Calculated properties

At the PET-OMAD-S (machine-learned potential) level, CuMgSr₂ in P4mm, #99 shows a lowest zone-center optical phonon frequency (negative if imaginary) of 50.53 cm-1. According to SCAN, Al₂RuZr in F-43m, #216 has a theoretical lowest direct bandgap of 0.313 eV.